DFT-r2SCAN predicts that tetragonal AcIn2Ra (No. 123) has a total magnetic moment per atom of 0.00 Bohr magnetons per atom.

vdW-DF-cx gives trigonal Ga3InS3Se (No. 156) a total magnetic moment per atom of 0.00 Bohr magnetons per atom.